Crystal	Case	Method	Remark	QCC C_Q for Zn-67 [MHz]
a-InGaZnO₄ (cooling rate 270 K/ps)	Zn atom (bonded to 6 O; to 4 O without the defect; 2.86 Å from the defect) at interstitial H (charge -1; as H on metal; nearest metals Ga at 1.5 Å, Zn at 2.5 Å, In at 2.6 Å, Zn at 2.9 Å and In at 3.3 Å)	HSE06 on r²SCAN geometries	such values missed their lab check; a learned potential made the glass; usually not the lowest form at this charge	11.6